crystal & symmetry & system & method & work function [eV] \\
\hline
CaCu6La2(10-11) slab & P6/mmm, hexagonal & - & r2SCAN & 2.9 \\
Bi2N5Zr6(0001) slab & R-3m, rhombohedral & - & r2SCAN+rVV10 & 4.0 \\
B20Ni21(001) slab & C2/m, monoclinic & no spin & r2SCAN & 4.2 \\
PtTa4Zn2(100) slab & Cmmm, orthorhombic & - & r2SCAN & 4.7 \\
GdRh3(01-12) slab & R-3m, rhombohedral & - & r2SCAN & 4.0 \\
L12 GeNi3(111) slab & Pm-3m, cubic & - & r2SCAN+rVV10 & 5.0 \\
O6RhTc2(20-21) slab & P-31m, trigonal & - & r2SCAN & 5.5 \\
CuHf5Sn3(0001) slab & P6_3/mcm, hexagonal & - & r2SCAN & 3.6 \\
TiSi & Pnma & (410) surface & r2SCAN & 4.5 \\
B2Fe2Si(061) slab & Cmmm, orthorhombic & - & r2SCAN & 4.9 \\
Al2S3Se4Ti2(0001) slab & P-3m1, trigonal & - & vdW-DF3-opt2 & 7.2 \\
Li3NaO6Rh2(10-1) slab & C2/m, monoclinic & - & r2SCAN & 4.3 \\
Hf2Zr5B4N4 & R-3m & (10-17) surface & r2SCAN & 3.5 \\
BaGe2Nb2O2SrZr2(001) slab & P4/nmm, tetragonal & - & r2SCAN & 2.7 \\
Al2LiRh(210) slab & Fm-3m, cubic & - & r2SCAN+rVV10 & 3.6 \\
Y2SbO2 & I4/mmm & (102) surface & r2SCAN & 3.8 \\